Computed values

[r²SCAN+U] CaV3O8 (P21/m, No. 11): energy relative to competing phases = 18 meV per atom
[r²SCAN+rVV10] Ca3HgO4 (Pmmn, No. 59) (remark: with spin-orbit coupling): energy relative to competing phases = 165 meV per atom
[optB86b-vdW] Y3Ge2 (P4/mbm, No. 127): energy relative to competing phases = 59 meV per atom, DOS at the Fermi level = 0.91 per eV per atom
[DFT-r2SCAN] Pa3Te (Pm-3m, No. 221) (remark: with spin-orbit coupling): energy relative to competing phases = 54 meV per atom
[r²SCAN+rVV10] SrCu2Sb2 (P4/nmm, No. 129): energy relative to competing phases = -10 meV per atom, DOS at the Fermi level = 0.28 per eV per atom
[r²SCAN+rVV10] LiTlSe (P4/nmm, No. 129) (remark: with spin-orbit coupling): energy relative to competing phases = 42 meV per atom
[DFT-r2SCAN] BaSn3O4 (P-62c, No. 190) (remark: with spin-orbit coupling): energy relative to competing phases = 32 meV per atom
[DFT-r2SCAN] ScPd2In2 (P-3m1): energy relative to competing phases = 6 meV per atom, DOS at the Fermi level = 0.32 per eV per atom
[r²SCAN+rVV10] TlSnP (P63mc, No. 186) (remark: with spin-orbit coupling): energy relative to competing phases = 34 meV per atom